DFT results

monoclinic Zn2Hg3Cd2Te7 (Cm), neutral vacancy on the Zn sublattice (site 1 of 2), 42-atom supercell, elemental reference states
functional: DFT-r2SCAN
formation energy: 2.37 eV

rhombohedral Ni3IrSc2 (R-3m), neutral vacancy on the Sc sublattice, 24-atom supercell, elemental reference states
functional: DFT (LDA)
remark: doubtful: it includes the strain energy of another functional's geometry
formation energy: 3.30 eV

monoclinic MgH4O2At2 (C2/m), neutral vacancy on the At sublattice, 36-atom supercell, elemental reference states
functional: DFT-PBEsol
formation energy: 3.21 eV

GaAl3As4 (I-42m), neutral Ga-on-Al antisite (site 2 of 2), 32-atom cell, from the pure elements
functional: WC
remark: doubtful: it includes the strain energy of another functional's geometry
formation energy: 0.30 eV

orthorhombic Fe12Zr (Immm), neutral vacancy on the Fe sublattice (site 3 of 3), supercell size: 26 atoms, chemical potential limit: Fe-rich
functional: DFT-PBEsol
remark: doubtful: it relaxed to a cell whose proportions differ from the given one's by over 8%
formation energy: 1.96 eV

triclinic GaAuTe2 (P1), neutral vacancy on the Te sublattice (site 4 of 4), 32-atom supercell, elemental reference states
functional: rVV10
formation energy: 1.06 eV

tetragonal SnGeO2 (P4/nmm), neutral Ge self-interstitial, 32-atom supercell, elemental reference states
functional: DFT (LDA)
remark: doubtful: it includes the strain energy of another functional's geometry
formation energy: 3.20 eV

tetragonal Nb2Ti (I4/mmm), neutral Nb-on-Ti antisite defect, supercell size: 27 atoms, chemical potential limit: Nb-rich
functional: AM05
remark: doubtful: it includes the strain energy of another functional's geometry
formation energy: -0.04 eV

tetragonal VNbGe2Sb2 (P4mm), neutral Sb-on-vanadium antisite defect, 24-atom supercell, elemental reference states
functional: rev-vdW-DF2
remark: doubtful: it includes the strain energy of another functional's geometry
formation energy: 4.70 eV

cubic magnesium silicide (Fm-3m), neutral vacancy on the Mg sublattice, supercell size: 48 atoms, chemical potential limit: Si-rich
functional: DFT-PBEsol
remark: doubtful
formation energy: 1.57 eV

Ga5P4Sb (Cm), neutral Ga interstitial, 30-atom cell, from the pure elements
functional: DFT-HSE06
remark: doubtful: it includes the strain energy of another functional's geometry
formation energy: 3.77 eV

Ti4MoAl3 (P4/mmm), neutral Al-on-Mo antisite, 32-atom cell, from the pure elements
functional: DFT-HSE06
remark: doubtful: it includes the strain energy of another functional's geometry
formation energy: 0.27 eV